formula; symmetry; functional; remark; alloy formation enthalpy from the P2 parent compounds Bi2TaNbO8 and Al2TaNbO8 [meV/atom]
AlBiTaNbO8; P2; WC; doubtful: the cell and its end members may not have kept one structure; 85.84